DFT results

crystal & space group & system & functional & result \\
\hline
orthorhombic ScNbPt$_{2}$Sn$_{2}$ & Pmn2$_{1}$, #31 & - & HSE06+SOC & Seebeck coefficient α at 600 K without doping 9 uV/K \\
trigonal MnAt$_{2}$ & P-3m1, #164 & - & r2SCAN+SOC & magnetocrystalline anisotropy energy per unit volume 0.23 MJ/m³; magnetocrystalline energy 0.16 meV per magnetic atom \\
tetragonal Hf$_{2}$VAuN & P4/mmm, #123 & - & r2SCAN & electric field gradient V$_{zz}$ at Hf -28.1 ×10²¹ V/m²; η$_{Q}$(Hf) 0.17; modulus of the hafnium nuclear quadrupole coupling e²Qq/h 2290 MHz; position of the highest-frequency peak in the hafnium NQR spectrum 489 MHz \\
orthorhombic Ca$_{2}$Au$_{2}$Zn & Immm, #71 & Mössbauer signal from 197Au nuclei & r2SCAN & quadrupolar splitting for Au 2.67 mm/s; electric field gradient V$_{zz}$ at Au 24.6 ×10²¹ V/m²; η$_{Q}$(Au) 0.37 \\